DFT results

When Mg2GaCr3S8 (R-3m) is calculated with r²SCAN, the electron effective mass is 0.46 electron masses.
We ran r²SCAN+U on orthorhombic FeTaO₄ (iron(III) tantalate) (Pnc2) and found that its electron effective mass is 11.00 electron masses.
We ran r²SCAN+U on monoclinic MnP₂O₆ (manganese(II) metaphosphate) (C2/c) and found that its electron effective mass is 0.52 electron masses.
When monoclinic CsCaPO₄ (cesium calcium phosphate) (P2₁/m) is calculated with r²SCAN, the electron effective mass is 0.51 electron masses.
We ran r²SCAN+rVV10 on triclinic C₆H₁₄Cl₂N₂O₂Zn (P1̄) and found that its electron effective mass is 9.60 electron masses.
We ran r²SCAN+rVV10 on GaBr2F (Pnna) and found that its electron effective mass is 0.50 electron masses.
When monoclinic Pa₂TlNa₃Te₆ (C2/m) is calculated with r²SCAN+rVV10, the electron effective mass is 8.70 electron masses.
We ran r²SCAN+U on tetragonal UBaRbO₄ (I4mm) and found that its electron effective mass is 3.00 electron masses.
We ran r²SCAN+rVV10 on C12H36AlCl3O6S6 (R-3) and found that its electron effective mass is 3.10 electron masses.
When ZnAu2(SO4)4 (Fdd2) is calculated with r²SCAN, the electron effective mass is 11.00 electron masses.
When monoclinic ZnAsF₅ (C2/c) is calculated with r²SCAN, the electron effective mass is 4.30 electron masses.
We ran r²SCAN+rVV10 on K5OI2Br (Immm) and found that its electron effective mass is 0.40 electron masses.